According to GGA-PBEsol, Ta3Al2 (space group P4/mbm) has a resistivity ρ at 300 K of 17 μΩ·cm. According to r²SCAN, ordered Mo0.375W0.625 (space group No. 25) (lattice parameters set to Nb3W5 values) has a resistivity ρ at 300 K of 18 μΩ·cm. According to r²SCAN, Al2MoTi2 (space group No. 12) has a resistivity ρ at 300 K of 49 μΩ·cm. According to r²SCAN, CdScY (space group No. 107) (remark: doubtful) has a resistivity ρ at 300 K of 132 μΩ·cm. At the GGA-PBEsol level, C2TaZr2 (space group No. 15) shows a resistivity ρ at 300 K of 23 μΩ·cm. At the r²SCAN level, Pd7Sr (space group No. 225) (lattice parameters set to CaPd7 values) shows a resistivity ρ at 300 K of 19 μΩ·cm. At the r²SCAN level, Ge2Ir (space group No. 58) shows a resistivity ρ at 300 K of 29 μΩ·cm. According to r²SCAN, Ag3Pd (space group No. 221) has a resistivity ρ at 300 K of 2 μΩ·cm. At the GGA-PBEsol level, hexagonal MoP shows a resistivity ρ at 300 K of 10 μΩ·cm. At the GGA-PBEsol level, HfAu5 (space group P-62m) shows a resistivity ρ at 300 K of 20 μΩ·cm. According to GGA-PBEsol, CuIr2Rh (space group No. 25) (lattice parameters set to Ir2RhPt values) has a resistivity ρ at 300 K of 16 μΩ·cm. At the GGA-PBEsol level, Rh3Sb (space group No. 221) shows a resistivity ρ at 300 K of 19 μΩ·cm. At the GGA-PBEsol level, Zr6Ga2P (space group P-62m) shows a resistivity ρ at 300 K of 69 μΩ·cm. According to r²SCAN, CoGe2PtSi2 (space group No. 166) (lattice parameters set to CoNiGe2Si2 values) has a resistivity ρ at 300 K of 13 μΩ·cm. At the GGA-PBEsol level, Al2C (space group No. 164) shows a resistivity ρ at 300 K of 13 μΩ·cm. At the r²SCAN level, Ag2AlY (space group No. 194) shows a resistivity ρ at 300 K of 25 μΩ·cm. According to r²SCAN, Al4IrRh2 (space group No. 65) has a resistivity ρ at 300 K of 12 μΩ·cm. According to r²SCAN, CHf2S (space group No. 166) (lattice parameters set to Hf2CSe values) has a resistivity ρ at 300 K of 56 μΩ·cm. According to r²SCAN, ordered Hf0.5Ti0.5C (space group No. 59) has a resistivity ρ at 300 K of 16 μΩ·cm. According to GGA-PBEsol, Hf2Ir3Mg (space group No. 123) (lattice parameters set to MgNb2Ir3 values) has a resistivity ρ at 300 K of 12 μΩ·cm. At the GGA-PBEsol level, Ti3Nb3C4Si2 (space group P3m1) shows a resistivity ρ at 300 K of 25 μΩ·cm. At the GGA-PBEsol level, AgMgSr2 (space group No. 38) (lattice parameters set to Sr2AgZn values) shows a resistivity ρ at 300 K of 20 μΩ·cm. According to r²SCAN, AgCuHfPt (space group No. 119) has a resistivity ρ at 300 K of 31 μΩ·cm. At the GGA-PBEsol level, BRu (space group No. 71) shows a resistivity ρ at 300 K of 6 μΩ·cm. According to r²SCAN, Nb2Sb3Si (space group No. 115) has a resistivity ρ at 300 K of 52 μΩ·cm. At the r²SCAN level, LaLu2Zn (space group No. 99) shows a resistivity ρ at 300 K of 76 μΩ·cm. According to GGA-PBEsol, AgGaSc (space group No. 44) has a resistivity ρ at 300 K of 25 μΩ·cm. At the GGA-PBEsol level, OPdTi2Zr (space group No. 140) shows a resistivity ρ at 300 K of 56 μΩ·cm. At the r²SCAN level, AlPdSi2Sr (space group No. 119) shows a resistivity ρ at 300 K of 21 μΩ·cm. According to GGA-PBEsol, CGaHf2 (space group No. 166) (lattice parameters set to Ti2GaC values) has a resistivity ρ at 300 K of 13 μΩ·cm. In experiments on TiB2 (P6/mmm), the resistivity is 6.7 μΩ cm (single crystal, 298 K, 16.5 and 90 deg to growth axis). According to GGA-PBEsol, AlB2-type TiB2 (space group P6/mmm) (remark: doubtful: two programs disagree under PBEsol) has a resistivity ρ at 300 K of 6 μΩ·cm. According to r²SCAN, Cu4IrPd3 (space group No. 123) has a resistivity ρ at 300 K of 14 μΩ·cm.